Simulation summary

Compound, System, Theory, Remark, ΔE of ligand uptake [eV]
α-AlF3 (01-12) surface with one additional AlF3 unit on it, "reaction Al* + pyridine(g) → Al(py)* (py = pyridine) at the added Al atom (originally bonded to 5 F), 1.92 nm² cell", rev-vdW-DF2//r2SCAN+rVV10, not checked against measurements; a state may be metastable, -1.21
"fluorinated (10-10)-oriented wurtzite ZnO, fluorine areal density 11.9×10¹⁴ cm⁻²", "reaction Zn* + PEt3(g) → Zn(PEt3)* at a top Zn atom (originally bonded to 4 F and 1 O), 1.34 nm² cell", r2SCAN+rVV10, "not checked against measurements; a state may be metastable; the surface is metastable, as it has a lower form", -1.81
β-ZrF4 (-111) facet, "reaction Zr(PMe3)* + PMe3(g) → Zr(PMe3)2* at a top Zr atom (originally bonded to 6 F), 1.80 nm² cell", r2SCAN+rVV10, not checked against measurements; a state may be metastable, -0.68
LaF3(0001), "reaction LaH2* + F* + H2(g) → LaH3* + HF(g) at a top La atom (originally bonded to 9 F), 1.33 nm² cell", ωB97M-V//r2SCAN+rVV10, not checked against measurements, 2.34
"fluorinated monoclinic ZrO2(-111), with 18.0 F per nm²", "reaction Zr* + F* + C2H6(g) → Zr(C2H5)* + HF(g) at a top Zr atom (originally bonded to already come out onto the surface, 6.4 Å from its site, and has 6 F), in a rebuilt form of the surface, 1.33 nm² cell", rev-vdW-DF2//r2SCAN+rVV10, "not checked against measurements; includes a rearrangement of the surface; the surface has many rebuilt forms, and lower ones may exist; the surface is metastable, as it has a lower form", 2.67
fluorinated bixbyite In2O3(111) with 3.4 F/nm², "reaction In* + F* + HNMe2(g) → In(NMe2)* + HF(g) at a top In atom (originally bonded to 3 O and 3 F), 1.78 nm² cell", rev-vdW-DF2//r2SCAN+rVV10, not checked against measurements, 0.71
unmodified (-111) face of monoclinic-phase HfO2, "reaction Hf(tfac)3* + Htfac(g) → Hf(tfac)4* + H* (on O) (tfac = trifluoroacetylacetonate) at a top Hf atom (originally bonded to 6 O), 1.31 nm² cell", ωB97M-V//r2SCAN+rVV10, not checked against measurements; a state may be metastable; crowded by its periodic images, -1.95
chlorinated monoclinic HfO2(-111) surface at a Cl coverage of 9.2 nm⁻², "reaction HfI2* + Cl* + HI(g) → HfI3* + HCl(g) at a top Hf atom (originally bonded to 4 O and 3 Cl), 1.31 nm² cell", rev-vdW-DF2//r2SCAN+rVV10, not checked against measurements; includes the strain of a crowded layer; may include a rearrangement of the surface, 0.05
β-ZrF4(100), "reaction ZrCl2* + F* + SiCl4(g) → ZrCl3* + SiFCl3(g) at a top Zr atom (originally bonded to 6 F), 1.54 nm² cell", r2SCAN+rVV10, not checked against measurements; a state may be metastable, 0.05
bare (010) surface of β-Ga2O3, "reaction Ga(acac)* + Hacac(g) → Ga(acac)2* + H* (on O) at a top Ga atom (originally bonded to 3 O), 1.37 nm² cell", HSE06-D3(BJ)//r2SCAN+rVV10, "not checked against measurements; a state may be metastable; crowded by its periodic images; the surface is metastable, as it has a lower form", -2.81
am-Al2O3 with 7.2 F per nm² of surface, "reaction AlI2* + F* + HI(g) → AlI3* + HF(g) at a top Al atom (originally bonded to 2 O and 2 F), 1.11 nm² cell", r2SCAN+rVV10, "not checked against measurements; a state may be metastable; one patch of a glass that a learned potential made; the surface is metastable, as it has a lower form", 1.40
"fluorinated bixbyite Y2O3(111), with 3.1 F per nm²", "reaction Y(CH3)* + F* + Al(CH3)3(g) → Y(CH3)2* + AlF(CH3)2(g) at a top Y atom (originally bonded to 3 O and 3 F), 1.94 nm² cell", HSE06-D3(BJ)//r2SCAN+rVV10, not checked against measurements; a state may be metastable, 0.87
a-AlOF, "reaction Al* + F* + Hacac(g) → Al(acac)* + HF(g) at a top Al atom (originally bonded to 4 F and 2 O), in a rebuilt form of the surface, 1.39 nm² cell", HSE06-D3(BJ)//r2SCAN+rVV10, not checked against measurements; one site of one small amorphous model, -1.10
bare CuO(111), "reaction Cu* + Hhfac(g) → Cu(hfac)* + H* (on O) at a top Cu atom (originally bonded to 3 O), 1.39 nm² cell", rev-vdW-DF2//r2SCAN+rVV10, not checked against measurements; its electronic state is in doubt; r2SCAN+rVV10 distorts this crystal's cell, -1.44
"(101) facet of anatase TiO2, fluorinated with 10.3 F per nm²", "reaction Ti(CH3)2* + F* + CH4(g) → Ti(CH3)3* + HF(g) at a top Ti atom (originally bonded to 4 O and 2 F), 1.16 nm² cell", HSE06-D3(BJ)//r2SCAN+rVV10, not checked against measurements; a state may be metastable, 3.75
bare (100) facet of MgO, "reaction Mg(Me2amd)* + H(Me2amd)(g) → Mg(Me2amd)2* + H* (on O) (Me2amd = N,N'-dimethylacetamidinate) at a top Mg atom (originally bonded to 5 O), 1.41 nm² cell", ωB97M-V//r2SCAN+rVV10, not checked against measurements; a state may be metastable, -0.34
GaF3(01-12) at its fivefold site, "reaction GaCl2* + F* + HCl(g) → GaCl3* + HF(g) at a top Ga atom (originally bonded to 5 F), 2.01 nm² cell", ωB97M-V//r2SCAN+rVV10, not checked against measurements; a state may be metastable, 0.68
adatom on Mo(110), "reaction Mo* + Hacac(g) → Mo(acac)* + 0.5 H2(g) at the added Mo atom (originally bonded to 4 Mo), 1.75 nm² cell", rev-vdW-DF2//r2SCAN+rVV10, not checked against measurements; a state may be metastable, -2.55
"AlN(0001), with three F for every four top Al atoms", "reaction Al* + F* + Hhfac(g) → Al(hfac)* + HF(g) at a top Al atom (originally bonded to 3 N and 3 F), 1.33 nm² cell", rev-vdW-DF2//r2SCAN+rVV10, not checked against measurements; the polar slab has an unscreened field, -1.38
CuI(110), "reaction Cu* + TMEDA(g) → Cu(TMEDA)* (TMEDA = tetramethylethylenediamine) at a top Cu atom (originally bonded to 3 I), 1.52 nm² cell", rev-vdW-DF2//r2SCAN+rVV10, not checked against measurements; includes a rearrangement of the surface, -1.14
adatom on Ir(111), "reaction Ir(HCOO)* + HCOOH(g) → Ir(HCOO)2* + 0.5 H2(g) at the added Ir atom (originally bonded to 3 Ir), 1.59 nm² cell", r2SCAN+rVV10, not checked against measurements, -1.21
five-coordinate site of ScF3(100), "reaction Sc* + pyridine(g) → Sc(py)* (py = pyridine) at a top Sc atom (originally bonded to 5 F), 1.62 nm² cell", ωB97M-V//r2SCAN+rVV10, not checked against measurements, -1.85
"F-covered α-cristobalite SiO2(101), 4.9 F per nm²", "reaction Si* + F* + Al(CH3)3(g) → Si(CH3)* + AlF(CH3)2(g) at a top Si atom (originally bonded to 3 O and 1 F), 1.63 nm² cell", HSE06-D3(BJ)//r2SCAN+rVV10, not checked against measurements, -0.77
(10-14) NiCl2, "reaction Ni* + Cl* + iPrOH(g) → Ni(OiPr)* + HCl(g) at a top Ni atom (originally bonded to 5 Cl), 1.44 nm² cell", RPBE//r2SCAN+rVV10, not checked against measurements, 1.36
(110) MgF2, "reaction Mg(NMe2)* + F* + Ga(NMe2)3(g) → Mg(NMe2)2* + GaF(NMe2)2(g) at a top Mg atom (originally bonded to 5 F), 1.58 nm² cell", RPBE//r2SCAN+rVV10, not checked against measurements; a state may be metastable, 2.07
bare (100) facet of NiO, "reaction Ni* + Hacnac(g) → Ni(acnac)* + H* (on O) (acnac = 4-iminopent-2-en-2-olate) at a top Ni atom (originally bonded to 5 O), 1.38 nm² cell", rev-vdW-DF2//r2SCAN+rVV10, not checked against measurements, -0.93
MnCl2(10-14), "reaction Mn* + pyridine(g) → Mn(py)* (py = pyridine) at a top Mn atom (originally bonded to 5 Cl), 1.58 nm² cell", ωB97M-V//r2SCAN+rVV10, not checked against measurements, -1.25
adatom on Ni(111), "reaction Ni(hfac)* + Hhfac(g) → Ni(hfac)2* + 0.5 H2(g) at the added Ni atom (originally bonded to 3 Ni), 1.30 nm² cell", rev-vdW-DF2//r2SCAN+rVV10, not checked against measurements; crowded by its periodic images, -1.63
(10-14) MgCl2, "reaction Mg* + en(g) → Mg(en)* (en = ethylenediamine) at a top Mg atom (originally bonded to 5 Cl), 1.56 nm² cell", rev-vdW-DF2//r2SCAN+rVV10, not checked against measurements, -1.76
δ-ZnCl2(100), "reaction Zn* + Cl* + Hacac(g) → Zn(acac)* + HCl(g) at a top Zn atom (originally bonded to 4 Cl), 1.82 nm² cell", rev-vdW-DF2//r2SCAN+rVV10, not checked against measurements, 0.43
(001) SnF4, "reaction Sn(CH3)2* + F* + Al(CH3)3(g) → Sn(CH3)3* + AlF(CH3)2(g) at a top Sn atom (originally bonded to 6 F), 1.65 nm² cell", RPBE//r2SCAN+rVV10, not checked against measurements; a state may be metastable, -2.09
fluorinated rutile SnO2(110) (9.3 F/nm²), "reaction Sn(HCOO)* + F* + HCOOH(g) → Sn(HCOO)2* + HF(g) at a top Sn atom (originally bonded to 5 O and 1 F), 1.29 nm² cell", RPBE//r2SCAN+rVV10, not checked against measurements; a state may be metastable; sensitive to the slab's thickness, 1.49